La₂PtAl₃ (space group No. 166), pressure: 1 GPa; r2SCAN-L (remark: doubtful: the cell isn't fully relaxed); density of states within about 0.2 eV of the Fermi level 0.525 states/eV per atom